Simulation summary

r2SCAN+U predicts that Co3FeO8 (Cc) has a Fe magnetic moment of 3.55 μB.

r2SCAN+U gives PuRaCl6 (R-3) a Pu magnetic moment of 3.87 μB.

r2SCAN meta-GGA gives InGd2Ge2 (P4/mbm) an interband part of Im ε(ω) at a photon energy of 3 eV of 19 and an interband part of Im ε(ω) at a photon energy of 5 eV of 8.1.

r2SCAN+U predicts that CrGaCoO4 (P4122) has an E_above_hull of 19 meV/atom and a ρ_calc of 5.65 g/cm^3.

r2SCAN meta-GGA gives NpMnAc2O8 (P-1) an electron effective mass m* of 28.00 m₀.

r2SCAN meta-GGA predicts that Mo2V (C2/m) has a calculated band gap of 0.00 eV.

r2SCAN shifted to the HSE06 gap predicts that V2BaNa2O7 (R32) has a refractive index perpendicular to the c axis at 589 nm of 1.76 and an index of refraction along c at a wavelength of 589 nm of 1.71.

r2SCAN+U predicts that γ-UNa2F6 has an elastic modulus c11 of 135 GPa, an elastic modulus c12 of 15.0 GPa, an elastic modulus c13 of 42.8 GPa, an elastic modulus c22 of 95.7 GPa, an elastic modulus c23 of 23.2 GPa and an elastic modulus c33 of 81.4 GPa.